Computed values

Q: What does rev-vdW-DF2 with HSE06 band edges give for a Li interstitial defect in t-zirconia (with the pure elements as reservoirs) (remark: a lower state may be missing; not checked against measurements)?
A: The formation energy with Fermi level in mid gap is -0.82 eV and the most stable charge with Fermi level in mid gap is 1 e.

Q: What does rev-vdW-DF2 give for Cu6/H-Si(111), with one H on every top Si atom (unreacted with the surface) (remark: the same calculation in r2SCAN+rVV10 missed its lab check; a larger cell may hold a lower, longer shape; rests on an intact structure that is metastable against reacting with the surface)?
A: The energy of the heaped or upright form less the flat-lying form is -0.14 eV.

Q: What does TASK on r2SCAN geometries give for GaAs (space group F-43m) doped with 6.9×10²⁰ cm⁻³ Te occupying 3.12% of the As sublattice (periodic array of neutral dopants, at the undoped r2SCAN lattice, no spin-orbit coupling) (remark: not checked against measurements; the sampled k-points may miss some valleys)?
A: The Fermi level above the conduction band edge (undoped host with as many electrons in jellium) is 0.654 eV.

Q: What does r2SCAN+rVV10 give for a substrate-free HfO2 film 2 cation layers thick, cut parallel to the (001) plane of the non-polar Pbcn crystal (indexed on a 4.9 × 5.7 × 5.2 Å cell, bare) (remark: not checked against measurements; the film left that phase as it relaxed, and what it became depends on the search)?
A: The mean cation Bader charge in cation layer 1 (counted from the surface, mean of both faces) is 2.59 e.

Task: estimate the scalar-relativistic r2SCAN result for an isolated system of one neutral magnesium atom and one neutral hafnium atom (lowest electronic state found, positive if the Hf end is positive).
Answer: dipole moment (2 Å apart) 1.02 D, dipole moment (2.2 Å apart) 0.82 D, dipole moment (2.4 Å apart) 0.16 D, dipole moment (2.6 Å apart) 0.06 D and dipole moment (2.8 Å apart) 0.00 D

Q: What does ωB97M-V//ωB97X-D3(BJ) give for electron-impact ion-pair formation of Sr⁺ and S⁻ from gas-phase SrS (remark: not checked against measurements)?
A: The thermochemical threshold energy at 0 K is 7.01 eV.

Task: estimate the RPBE on rescaled rev-vdW-DF2 geometries result for S_W in WSi2(112) (tetragonal, Si-terminated, site depth 3.1 Å) (S relaxes off the site) (remark: the same calculation in rev-vdW-DF2 missed its lab check on pure metals).
Answer: substitution energy (S taken from gaseous H2S minus H2, W returned to solid W) 3.82 eV and segregation energy (from the like site 5.1 Å deep, negative if this site is favored) -0.79 eV

Q: What does r2SCAN give for a regular Si-Si bond with added NH near the interface of SiO2 on Si(001) (model 2) (1.9 Å into the Si from interface 1) (remark: one site in one model; a lower structure may be missing; not checked against measurements)?
A: The binding energy (positive if bound) relative to a free NH radical (charge 0 before and after) is 5.38 eV, the binding energy (positive if bound) relative to a free NH radical (Fermi level at the VBM of Si) is 5.38 eV, the binding energy (positive if bound) relative to a free NH radical (Fermi level at mid-gap of Si) is 5.38 eV and the binding energy (positive if bound) relative to a free NH radical (Fermi level at the CBM of Si) is 5.38 eV.

Task: estimate the RPBE on rescaled r2SCAN geometries result for decohesion at a (111) layer of interstitial helium atoms in aluminum [Fm-3m, #225] (3.63 He per nm² or 1 per 4 primitive cells of the plane, neutral cell, cut between atomic planes 2.30 Å apart) (remark: not checked against measurements; the guests by themselves already part the crystal).
Answer: change in the relaxed work of separation per He atom (its segregation energy from the crystal to the new surface, negative if it embrittles) -3.38 eV, relative change in the relaxed work of separation (from the pure crystal's) -125.0 % and relaxed work of separation (both faces together) -0.379 J/m²

Q: What does ωB97X-D3(BJ) give for gaseous Ni(O)H (name: hydridooxonickel) (remark: a ground state's spin is unsure)?
A: The harmonic wavenumber (mode 1 of 3 in ascending order) is 330 cm-1, the harmonic wavenumber (mode 2 of 3 in ascending order) is 554 cm-1 and the harmonic wavenumber (mode 3 of 3 in ascending order) is 1891 cm-1.

Task: estimate the r2SCAN+rVV10 result for the reaction O-Mo(NMe2)3* + H2O → O-Mo(NMe2)2(OH)* + HNMe2 (co-reactant's ligand exchange; following O-H* + Mo(NMe2)4 → O-Mo(NMe2)3* + HNMe2; the grafted Mo is bonded to one O of the surface) on OH-terminated α-cristobalite SiO2(101), 4.9 single SiOH/nm² (1.63 nm² cell).
Answer: length of the new Mo-O bond in the product 1.94 Å and length of the new H-O bond in the product 0.97 Å

Task: estimate the r2SCAN-D4//ωB97X-D3(BJ) result for gaseous PtF6 (name: platinum hexafluoride) (remark: the singlet is spin-contaminated, so the true gap is probably about twice this).
Answer: electronic energy of the singlet relative to the triplet 0.14 eV